DFT results

Calculations on an ordered monolayer of the thiol C18H38S (R-SH → RS* + H*, R = octadecyl, H* on a surface anion) on unmodified HfO₂(1̄11) in the monoclinic phase with r2SCAN+rVV10 on rev-vdW-DF2 geometries (remark: not checked against measurements; a small difference, which magnifies errors; at one density or more, protons moved, so the layer isn't quite the equation's product) yield a ΔE_rxn per additional molecule for a coverage change from 2.29 to 4.58 nm⁻² (exothermic if negative) of -2.3 eV. Calculations on gaseous PFBr (name: bromofluorophosphorus) with ωB97M-V//ωB97X-D3(BJ) yield a P 3p character of the orbital vacated on vertical ionization of 74 %, a Br 4p character of the orbital vacated on vertical ionization of 17 %, a F 2p character of the orbital vacated on vertical ionization of 7 % and a r.m.s. radius of the orbital that loses an electron on vertical ionisation of 1.6 Å. With scalar-relativistic ωB97M-V, we obtain for a two-atom system of uncharged Rb and Cs in free space (lowest-lying state found, central collision (b = 0), energy in the centre-of-mass frame) (remark: not checked against measurements) a turning-point distance for a collision energy of 1000 eV of 0.702 Å and a turning-point distance for a collision energy of 3000 eV of 0.4937 Å. Calculations on SiH₄* on diamond(100)-2×1 with singly H-terminated dimer atoms (adsorbed as the whole molecule, 0.99 per square nanometre) with r2SCAN+rVV10 yield a distortion energy of the surface on adsorption of 0.00 eV, an adsorbate deformation energy of 0.00 eV, an adsorbate-surface interaction energy E_int at the adsorbed geometry of -0.17 eV, a nonlocal correlation contribution to the adsorption energy (dispersion) of -0.13 eV, a change in vibrational zero-point energy (ZPE) due to adsorption of 0.02 eV and a highest adsorbate harmonic frequency of 2237 1/cm. With B3LYP-D4/C-PCM, we obtain for the second transition state in the aqueous cleavage of the Si-N bond of Si(NH2)2(OH)-NHSiH3 (a cluster model of silicon nitride) by F⁻ (3 further explicit waters, etchant at 1 mol/L, associative path; at this point: H transfer) an internuclear distance of the scissile Si–N bond to the leaving group of 1.940 Å and an absolute value of the imaginary frequency of 692 1/cm. With PBE0-D3(BJ)//ωB97X-D3(BJ), we obtain for the gas-phase dissociative electron attachment e⁻ + AlMeI2 → AlI2 + CH3⁻ (remark: not checked against measurements) a thermodynamic threshold (T = 0 K) of 3.34 eV. With r2SCAN+rVV10//rev-vdW-DF2, we obtain for the decomposition of surface-bound CH₃O to surface-bound HCHO and hydrogen adatom on Ru(101̄5) (remark: not checked against measurements) an energy of reaction with all species adsorbed separately of -0.16 eV. With a mean-field microkinetic model on rev-vdW-DF2 (worse than guessing on published processes), we obtain for an ABC thermal ALD process for Ir on Ir(111) (A = Ir(C₂H₄)₂(acac), B = O₂, C = NH₃) (doses: 10 Pa for 2 s then 100 Pa for 10 s then 100 Pa for 10 s, with 5 s purges, acac: acetylacetonate) (remark: this model missed its lab check; the model has no sink for the precursor's carbon, so any that stays limits growth; rests on which adsorbates are assumed to crowd each other; the precursor may go on decomposing, so the real window may end far lower; the film may be impure) an onset temperature of the ALD window in a scan from 50 to 400 °C of 175 °C. With r2SCAN ΔSCF on r2SCAN+rVV10 geometries, we obtain for a surface Ga atom (bonded to 4 O; 4.6 Å below the adsorbate-free surface's top heavy atom) beside the adsorbed product of the step O-H* + O-Mg(C5H5)* → (O)2Mg* + CpH (earlier: MgCp2 binds at O-H and loses Cp as CpH) on OH-terminated amorphous InGaZnO₄ (6.9 OH nm⁻²) (adsorption density 0.86 nm⁻²) (remark: its lab check passed, but had no case like this; one small patch, and a learned potential made the glass; the surface is metastable, as it has a lower form; its calibration, in a metal, may not carry over; the product may have lower forms) an EB(Ga 2p3/2) (adsorbate-free surface E_vac = 0, calibrated to one experimental line) of 1121.79 eV. Calculations on HfNiP (Pnma) (r2SCAN structure, axes b < a < c) with r2SCAN+SOC yield a ballistic conductance per unit area across the (111) plane of 0.336 ×10¹⁵ S/m². With r2SCAN+rVV10, we obtain for Si0.5Ge0.5(100)-(2×1), with one Cl on each dimer atom, after adsorbing 1.6 O per nm² (1.23 nm² cell) (remark: a rebuilt layer, which a real surface needn't reach; from a provisional projection; one random arrangement of the alloy) an average back-bond ICOHP to Ge before surface modification (bonds that stay intact, surface Ge that receives 1 added O) of -5.17 eV and a final-state average ICOHP of the unbroken back bonds to Ge of surface Ge atoms having 1 added O neighbors of -5.34 eV. Calculations on the point defect Sn_Ga in GaN (in the q = +1 charge state) with hybrid DFT (HSE06) yield a nearest-neighbor Sn–N distance (3 N atoms) of 2.03 Å, a Sn–N bond-stretching force constant (3 nearest N neighbours) of 13.3 eV/Å², a 4th shortest Sn–N interatomic distance of 2.05 Å and a Sn–N stretching force constant for the 4th nearest N atom of 12.2 eV/Å².